First-principles data

1. Ba2CuZn (Amm2), (110) surface, 9.8 Å film: HSE12 calculated band gap E_g 0.00 eV